According to RPBE on r2SCAN geometries, Sn_Zr in a-ZrB₂ (mean over sites) (remark: not checked against measurements; a learned potential made the glass; some hops differ from the host atom's; sites were chosen for an easy hop of the host's atom) has an impurity–vacancy binding energy with a neighboring V_Zr (positive values mean attraction) of 0.29 eV.
According to r2SCAN+rVV10//rev-vdW-DF2, the reaction CH3CHC* → CH2CHC* + H* on Al-terminated Ni2Al3(10-11) (remark: the same calculation in rev-vdW-DF2 missed its lab check) has a transition-state energy relative to the adsorbed reactant of 1.12 eV.
According to PBE0-D3(BJ) on r2SCAN+rVV10 geometries, the reaction Sn-O + CH3OH → Sn-OCH3 + H-O of one molecule with one Sn-O bond in SnO₂ in the amorphous state (mean over 3 typical bonds) (remark: the same calculation in r2SCAN+rVV10 missed its lab check on reaction energies; a learned potential made the glass; the search is unsure in glasses with a metal; many such bonds gave no path; at some sites the attacked bond doesn't fully break; at some sites it includes a lasting rearrangement of the glass) has an energy change on reaction, starting from the free gas and the gas-free glass (negative when favoured) of 2.79 eV.
According to PBEsol ΔSCF on HSE06 geometries, a Si atom (bonded to 1 H at 1.53 Å, 1 O at 1.64 Å and 2 Si at 2.35 to 2.38 Å; 2.2 Å from the defect's centre; 1.0 Å into the Si from the interface) at a regular Si-Si bond with added F (charge 0; spin moment 1 μB; 0.9 Å into the Si from the interface) in a stack of Si₄O₅N₂ on (001) silicon (remark: atoms' shifts narrowly missed their lab check; one small model of the interface; the mean of any spin-split line; a bond of the stack has broken; the frozen core made Si's shifts 12% too large in test molecules) has an EB(Si 2p, with defect) − EB(Si 2p, same atom without defect) of -0.20 eV.
According to DFT-HSE06, N_O point defect close to the interface of amorphous HfO₂ on amorphous In₃GaZn₂O₈ (6.4 Å into the amorphous In3GaZn2O8 from interface 1, at a site bonded to 1 Ga + 2 In + 1 Zn) (remark: one site in one model; one charge is only metastable; the glass itself may hold the carrier; includes a wider rearrangement of the stack; this method missed its lab check) has a Fermi level above the amorphous In₃GaZn₂O₈ VBM at which charge states +2 and +1 have equal formation energy of 2.42 eV, a trap level (+2/+1) below EC of a-In₃GaZn₂O₈ of -0.16 eV, a Fermi level above the amorphous HfO₂ VBM at which charge states +2 and +1 have equal formation energy of 2.58 eV and a trap level (+2/+1) below EC of a-HfO₂ of 2.98 eV.
At the DD-r2SCAN + one-dimensional multiphonon theory with HSE06 coupling level, a N(O)-N(O) pair in m-hafnium oxide (on the O site with 3 Hf neighbours at a mean 2.08 Å and the O site with 3 Hf neighbours at a mean 2.08 Å, net spin 1 μB at charge +3 and 2 μB at charge +2, in a metastable form at charge +2) (remark: it has rearranged away from the named sites; the host also self-traps holes; the repulsion is overstated; depends on where the coupling is taken; such values missed their lab check badly, and real capture can be far faster) shows a hole-capture cross section of the +2 charge state at 300 K, direct multiphonon process of 1.6e-22 cm².
At the r2SCAN+rVV10 level, the etch step HF(g) → F (on 1 Zn) + H (on 1 S), with the surface's Zn-S parted (HF splitting its H-F bond, starting over Zn and S) on adsorbate-free zinc-blende ZnS(110) surface (1.22 nm² cell) (remark: not checked against measurements) shows a ΔE‡ relative to the adsorbed state of 0.90 eV and a ΔETS (relative to the separated reactants) of 0.27 eV.
According to DFT-HSE06, near-interface V_O in a Hf₀.₅Zr₀.₅O₂/SiO₂/Si(001) heterostructure (0.1 Å into the amorphous SiO2 from interface 2, the first interface of SiO2 with Hf0.5Zr0.5O2, at a site bonded to 1 Hf + 1 Si + 1 Zr) (remark: one site in one model; not converged with the cell's size; this method missed its lab check; includes rebonding) has a 1D configuration coordinate offset ΔQ, charge states +2/+1 of 11.2 amu^½ Å.
According to DD-PBE0 on HSE06 geometries, the point defect Mn(Si) in orthorhombic disilicon dinitride oxide (Cmc2₁, No. 36) (charge -2, spin 5/2, about C1 symmetry, nucleus: Si with 3 N at 1.64 to 1.75 Å and 1 O at 1.65 Å, 3.01 Å from the atom with the most spin, mean of 2 alike) (remark: the isotropic part lacks core polarization) has a ²⁹Si isotropic hf coupling (Axx + Ayy + Azz)/3 of -2.73 MHz and a silicon-29 dipolar hyperfine coupling constant (A∥ − A_iso)/2 of -0.51 MHz.
At the DFT-r2SCAN level, a Zn atom (bonded to 4 O; 3.95 Å from the defect) at an O vacancy with one H 4.0 Å away (charge -1; as H on metal; the missing O was bonded to 2 In and 1 Ga; the metals nearest to the vacant site are Zn at 1.7 Å, In at 2.0 Å, In at 2.5 Å, Zn at 3.0 Å and Ga at 3.5 Å) in a-InGaZnO₄ cooled at a rate of 270 × 10¹² K/s (remark: not checked against measurements; a learned potential made the glass; it may ionize in a larger cell; metals trap two of the electrons, and in HSE06 such forms are almost never as stable as charge +1; without the cell's charged background, about 0.2 eV higher per unit of positive charge; with the core hole its sign may differ) shows an initial-state Zn 1s core-level binding energy shift relative to the Zn average in the defect-free film of 0.43 eV and an initial-state Zn 1s core-level binding energy shift relative to the same atom in the defect-free structure of 0.25 eV.
According to DFT-PBEsol, a V adatom on Au(100) (remark: the same calculation in r2SCAN+rVV10 missed its lab check on metal adatoms) has an adsorption energy relative to the free atom (negative = bound) of -4.213 eV.
According to RPBE, interstitial N at the coincidence interface of tetragonal MoSi2(110) with β-Si3N4(0001) (one solute atom per 0.53 nm², matched at 3:1 surface cells, rotated by 29.9°, Si3N4 strained by 3.1% and 2.8%) (remark: the same calculation in r2SCAN missed its lab check; an idealized interface, with no sites tried inside the Si3N4; the fracture surfaces are metastable) has a ΔW_sep per solute atom (Rice-Wang), solute on the MoSi₂ fracture surface, negative for embrittlement of -0.11 eV.
According to rev-vdW-DF2, an ordered monolayer of C6H6O (R-OH → RO* + ½ H2, R = phenyl) on pristine W(110) (3.54 molecules per nm², 1 per cell) (remark: this kind of calculation missed its lab check; such tilts were far too large) has a chain tilt θt away from the perpendicular to the surface of 74 deg.
According to r2SCAN+rVV10, the reaction Ge-S + HCl → Ge-Cl + H-S of one molecule with one Ge-S bond in GeS₂ in the amorphous state (at one 2.22 Å bond picked as typical, with the attacked Ge bonded to 4 S, and the leaving S to 2 Ge at an angle of 106° to the bond) (remark: not checked against measurements; a learned potential made the glass) has a reactant complex energy with respect to the isolated molecule and the empty glass of -0.36 eV.
According to PBE0-D3(BJ)//ωB97X-D3(BJ), the gas-phase reaction Ru(C2H5)Cp(CO)2 + Si(OH)(OSiH3)3 → Ru(C2H5)(OH)(CO)2 + Si(OSiH3)3(cyclo[CHCHCHCHCH]) (second reactant: a molecular model of a lone silanol; surface modeled: silica) (remark: not checked against measurements; another of the model's groups binds in the highest saddle, which may lie too low) has an enthalpy of the singlet transition state for step 2 of 2 relative to the separated reactants at 298 K of 175.2 kJ mol⁻¹.
At the r2SCAN+rVV10 level, magnesium-doped ZrO₂ in the polar Pca2_1 phase, Mg on 6.25% of cation sites with compensating V_O on 3.12% of O sites (clamped to the polar phase's (001) plane at +2% biaxial strain, in its own lowest orientation, one quasi-random Zr30Mg2O62 cell) shows a mean net Bader charge of Mg of 1.77 e, a mean net Bader charge of Zr of 2.68 e and a mean net Bader charge of O of -1.35 e.
At the DFT-HSE06 level, the point defect Sb(Y) in cubic yttrium oxide (Ia3̄, No. 206) (on the Y site with 6 O neighbours at a mean 2.28 Å, net spin 0 μB at charge 0 and 1 μB at charge -1, in a metastable form at charge 0) (remark: one charge is never the lowest (negative U); such energies were too low in their lab check) shows a vertical optical transition energy for electron ionization at q = -1 of 2.96 eV.
At the DFT-HSE06 level, one F atom replacing one O atom in amorphous In-Zn oxide (In:Zn atomic ratio 1:2) (at an O site originally bonded to Zn at 1.95 Å, Zn at 2.03 Å, In at 2.12 Å, In at 2.51 Å) (remark: a learned potential made the glass; not checked against measurements; one site in one model) shows a Fermi level, counted upwards from the conduction band minimum, at which the ion takes two electrons and parts into a neutral O vacancy and a distant ion (charge +1) of 0.63 eV.
At the r2SCAN on r2SCAN+rVV10 geometries level, an Al atom (in C2H6AlO; bonded to O and C, and to 2 O of the surface) of the adsorbed product of the step O-AlEt2* + H2O → O-AlEt(OH)* + C2H6 (earlier: AlEt3 monomer binds at O-H and loses Et as C2H6) on amorphous Ta2O5 with 4.7 OH per nm² (coverage 0.79 per nm²) (remark: one small patch, and a learned potential made the glass; the surface is metastable, as it has a lower form; the product may have lower forms) shows a Q_Bader of Al (ground state) of 2.42 e, an Al Bader charge (core-hole state, incl. hole charge) of 2.75 e and a number of electrons gained by the adsorbate on core-hole formation from Bader analysis, which overestimates the charge transfer of 0.25.
According to DFT-r2SCAN, a C(N)-Hf(Al) pair in w-aluminum nitride (in its lowest form at each charge) (remark: not checked against measurements) has a (+/0) level relative to the valence band maximum of 0.57 eV, a pressure coefficient of ε(+1/0) − EV of 1 meV/GPa and a shift per unit pressure of the (+1/0) trap depth measured from the conduction band edge, EC − ET of 41 meV/GPa.
According to r2SCAN-D4/SMD//B3LYP-D4, Si–N bond cleavage by F⁻ in the silicon nitride cluster model SiF₃-NHSiF₃ in aqueous solution (3 further explicit waters, etchant at 1 mol/L, associative path) (remark: this method missed its lab check; ωB97M-V's Si-N barriers are far below those from measured etch rates) has an effective activation Gibbs energy at 25 °C (maximum rise above the lowest preceding minimum, reactants included) of 41.6 kJ mol⁻¹ and a common logarithm of the transition-state theory (TST) rate per bond per second in 1 molar etchant at 25 °C of 5.5.
At the DFT-r2SCAN level, C_Sb at the Al core of the 30° Shockley partial dislocation in cubic aluminum antimonide (F4̄3m, No. 216) (Burgers vector 1/6⟨112⟩, line along ⟨110⟩, glide plane (111), core structure: glide set, with its core atoms paired along the line, one defect per 17.5 Å of line) (remark: not checked against measurements; includes the potential of a charged line, which depends on the cell) shows a +1/-1 charge-state transition energy at the dislocation core, referenced to the bulk valence band edge of 0.50 eV.
According to r2SCAN+rVV10, the point defect Sb(Te) in zinc-blende cadmium telluride (F4̄3m, No. 216) has a Bader charge on Sb for defect charge state q = -1 of -0.49 e.
At the r2SCAN with semicore states level, an O atom (bonded to 2 In and 2 Zn at 2.03 to 2.20 Å) in non-crystalline In–Ga–Zn oxide with [In]:[Ga]:[Zn] = 5:1:6 (defect-free, quenched sample 6) (remark: such values missed their lab check; a learned potential made the glass) shows a ¹⁷O quadrupole coupling constant (C_Q) of -1.06 MHz.